{"compound": "PaP₂S₆", "space_group": "P4₂/m", "method": "r2SCAN+rVV10", "mean electron effective mass [electron masses]": 4.60}